Simulation summary

| compound | symmetry | method | magnetic moment [μB per atom] |
|---|---|---|---|
| Te7S2 | P-3m1 | r²SCAN+rVV10 | 0.0 |
| HfZr5N4 | C2/m | r2SCAN meta-GGA | 0.0 |
| Hf3GeN | Cmcm | r2SCAN meta-GGA | 0.0 |
| P2Sc3Te | P63/mmc | r²SCAN+rVV10 | 0.0 |
| BPt2Sc | P6222 | r2SCAN meta-GGA | 0.0 |
| BiO3Tl3 | R3m | rev-vdW-DF2 | 0.0 |
| GaGeRu2 | Fm-3m | r²SCAN+rVV10 | 0.0 |
| HgBe4TeSe3 | R3m | r2SCAN meta-GGA | 0.0 |
| Mg2CuAl3 | P63/mmc | DFT (PBEsol) | 0.0 |
| Be3BrCl5 | Pna21 | HSE06+D3 | 0.0 |
| MgO12W6 | R-3 | r²SCANh | 0.0 |
| CoMgO2 | P3m1 | r2SCAN meta-GGA | 0.0 |
| Cr12O17S | C2 | r²SCAN+U | 0.0 |
| Al2BiSe4 | P4/nnc | r²SCAN+rVV10 | 0.0 |
| Ca2O4Pt | Pbca | r2SCAN meta-GGA | 0.0 |
| As5LiRb2Si4Te2 | Cmc21 | DFT-LDA | 0.0 |
| CsFeO2 | I-42d | r²SCAN+U | 0.0 |
| Ag3Li | Pm-3m | r2SCAN meta-GGA | 0.0 |
| Ba3Ga2N4 | Pnna | r2SCAN meta-GGA | 0.0 |
| Au2GaAlS4 | P2/m | r²SCANh | 0.0 |
| CaCo2Ru4Sb7Ta3TiV2 | R3m | r2SCAN meta-GGA | 0.0 |
| AgAuBr2 | C2/m | HSEsol | 0.0 |
| MgAl2TiO6 | R3 | r²SCAN+U | 0.0 |
| Li3Y3W2O12 | Ia-3d | r2SCAN meta-GGA | 0.0 |